Crystal	Space group	System	Theory	Remark	Net magnetic moment [μB per atom]
VSnS2Se2	Pm	-	r²SCAN	-	0.17
zirconium oxide Zr₃O	-	(112̄0)-oriented film, ca. 11 Å thick, outermost zirconium exchanged for titanium	MVS	-	0.34
VFePt2	Pmmn	(100) surface, 6.4 Å film	r²SCAN	doubtful	0.38
CrMn3Te8	R-3m	sheet, 1 layer	HSE	-	0.97
FeIr2Ni8	C2/m	(110) surface, 10.3 Å film	HISS	-	1.20
cesium calcium manganese chloride CsCaMnCl₆	C2	(100) facet, film 3.5 angstroms in thickness	PBEsol+SOC	-	0.44
intermetallic MnRh₃Pt	P2₁/m	(010) facet, film 3.8 angstroms in thickness	r²SCAN	not the ground state; doubtful	0.26
intermetallic MoCr₃Rh₄	I4/mmm	(100) facet, film 3.7 angstroms in thickness	DFT-LDA	not the ground state; doubtful: the run may have ended in a false, metastable or unconverged electronic or spin state	0.87
yttrium iridium oxide YIr₂O₆	P3̄1m	(112̄0) facet, film 7.8 angstroms in thickness	DFT-LDA	not the ground state; doubtful: the cells may differ in a second way, such as a distortion that only some of them made, so their differences needn't come from the stated change	0.00
intermetallic FeCoPt₃Ni₄	Cm	-	r²SCAN	-	1.03
intermetallic Fe₅CoNi₄	P4/mmm	-	GGA-PBEsol	-	1.65
intermetallic Co₂Ni₃Cu₂	Cm	-	GGA-PBEsol	-	0.70
tin manganese telluride Sn₂MnTe₄	C2/m	(110) facet, film 11.7 angstroms in thickness	DFT-LDA	-	0.50
intermetallic FeCoPd₂	I4/mmm	(100) facet, film 3.7 angstroms in thickness	GGA-PBEsol	-	1.47
barium manganese iron arsenide BaMnFeAs₂	I4̄m2	(100) facet, film 5.9 angstroms in thickness	GGA-PBEsol	-	0.91
intermetallic Ti₃In	Fm3̄m	(110) facet, film 9.3 angstroms in thickness	AM05	doubtful: the cells may differ in a second way, such as a distortion that only some of them made, so their differences needn't come from the stated change	0.13
Na₂Fe₂OSe₂	I4/mmm	(100) facet, film 6.0 angstroms in thickness	GGA-PBEsol	-	1.03
Fe3As	P63/mmc	(10-10) surface, 4.3 Å film	mBEEF	-	1.91
intermetallic Mn₅FeCo₄	P4/mmm	(110) facet, film 4.0 angstroms in thickness	PBEsol+SOC	-	2.93
intermetallic Fe₂Pt₃Ni	P4/mmm	(110) facet, film 5.7 angstroms in thickness	HSE	doubtful: the run may have ended in a false, metastable or unconverged electronic or spin state	1.51
intermetallic La₈Zn	-	(110)-oriented film, slab thickness ca. 8 Å, Miller indices {100} in the underlying cubic lattice, Sm substitution at the outermost La positions	GGA-PBEsol	-	4.33
RhPtPd4	-	(001) film, about 13 Å thick (on the ordered crystal's own axes), with Ag for the outermost Pd	r²SCAN	-	0.55
intermetallic Co₂PtNi₃Al₆	P2/m	(100) facet, film 18.3 angstroms in thickness	HSE	-	0.24
vanadium tungsten molybdenum germanide VWMoGe₆	Fmm2	(100) facet, film 7.0 angstroms in thickness	r²SCAN	-	0.28
Co2PdNi	I-4m2	(100) surface, 3.6 Å film	r²SCAN	-	1.27
Ag3MnF7	-	(010) film, about 11 Å thick (on the ordered crystal's own axes)	vdW-DF2	-	0.27
intermetallic MnPd₄	I4/m	-	HSE	not the ground state	1.10
MnNi3Ga2	P-3m1	(11-20) surface, 8.1 Å film	r²SCAN	-	0.82
Nb3W4Mo4	-	(100) film, about 14 Å thick (on the ordered crystal's own axes), with Co for the outermost W	GGA-PBEsol	doubtful	0.21
intermetallic Fe₃Al₂	Fdd2	-	DFT-LDA	-	1.27
RhCo2Pt	I-4m2	(100) surface, 5.5 Å film	HSE	-	1.51
intermetallic CoPtCu₂	I4̄m2	(100) facet, film 7.4 angstroms in thickness	DFT-LDA	-	0.53